DFT results

## Q³ α-cristobalite SiO2(101) surface (4.9 SiOH nm⁻²), band of the O-H stretch of OH bonded to Hf and Si (one mode per cell) at the reacting site before the step Hf-O-H* + AlMe3 → Hf-O-AlMe2* + CH4 (earlier: HfCl4 binds at O-H and loses Cl as HCl, then H2O replaces the grafted group's Cl with OH, releasing HCl (three times)), slab model with a cell area of 1.6 nm²
r2SCAN+rVV10 results
⟨d⟩ of the stretching bonds: 0.969 Å
longitudinal interatomic force constant (Cartesian IFC) of the bond: 46.2 eV/Å²